DFT results

r2SCAN run on monoclinic SnSi₄Ge₂C in Cm, monoclinic, -1.5% biaxial strain in the (001) plane (remark: without LO-TO splitting) finished: highest phonon wavenumber at q = 0 (without LO–TO splitting) = 736 cm⁻¹
SevenNet-l3i5 (machine-learned potential) run on Li2BaSrAs2 in P-3m1 (remark: without LO-TO splitting) finished: highest phonon wavenumber at q = 0 (without LO–TO splitting) = 332 cm⁻¹